Calculated properties

Compound, Symmetry, Case, Method, Remark, Result
Ti2Pd2In, -, "film with its surfaces parallel to the (100) planes, about 11 Å thick (on the ordered crystal's own axes), with Ag for the outermost Pd", r2SCAN, "doubtful: the cells may be in different spin or electronic states, so their differences needn't come from the stated change", DOS within ~0.2 eV of EF 0.732 states/eV per atom
tetragonal Ti5In2Sn, I4/mmm, "(100)-oriented surface, 4.1 Å film", HSE06, -, DOS within ~0.2 eV of EF 0.698 states/eV per atom
orthorhombic CaAuZn3, Cmcm, -, HSE06, -, DOS within ~0.2 eV of EF 0.359 states/eV per atom
tetragonal SrPdAgSi2, I-4m2, "(100)-oriented surface, 6.5 Å film", r2SCAN+rVV10, -, DOS within ~0.2 eV of EF 0.587 states/eV per atom
orthorhombic SrAuIn, Pnma, "(100)-oriented surface, 7.7 Å film", r2SCAN, -, DOS within ~0.2 eV of EF 0.663 states/eV per atom
tetragonal Sr2Ca, I4/mmm, "(110)-oriented surface, 8.7 Å film", r2SCAN, -, DOS within ~0.2 eV of EF 1.214 states/eV per atom
orthorhombic ZrCoGa2, Cmcm, "(001)-oriented surface, 9.5 Å film", r2SCAN, -, DOS within ~0.2 eV of EF 0.468 states/eV per atom
CoTe, P4/nmm, "sheet, 2 layers", LDA, -, DOS within ~0.2 eV of EF 1.014 states/eV per atom
Ti2AgAl3, P3m1, "(11-20) surface, 4.4 Å film", HSE06, -, DOS within ~0.2 eV of EF 0.563 states/eV per atom
tetragonal MgHf2Zr, P4mm, -, r2SCAN, -, DOS within ~0.2 eV of EF 0.896 states/eV per atom; average vF 2.826 10⁵ m/s
BaCa2Mg, P4mm, -, optPBE-vdW, -, DOS within ~0.2 eV of EF 1.150 states/eV per atom; average vF 2.506 10⁵ m/s
BaScSi, P4/nmm, "(100) surface, 11.9 Å film", PBEsol, -, DOS within ~0.2 eV of EF 1.079 states/eV per atom
tetragonal Ti2Nb5Mo, I4/mmm, "(100)-oriented surface, 4.6 Å film", SOGGA, -, DOS within ~0.2 eV of EF 1.481 states/eV per atom
trigonal Fe5Si, P-3m1, -, r2SCAN, -, DOS within ~0.2 eV of EF 0.697 states/eV per atom; spin polarisation in the vicinity of the Fermi level -38.35 %; largest single-site spin moment (m_max) 2.562 μB
rhombohedral V2GaC, R-3m, "(11-20)-oriented surface, 5.8 Å film", BLYP, -, DOS within ~0.2 eV of EF 0.710 states/eV per atom
Y3Zn2Ga, -, "film with its surfaces parallel to the (110) planes, about 8 Å thick, with Sn for the outermost Ga", WC, -, DOS within ~0.2 eV of EF 0.810 states/eV per atom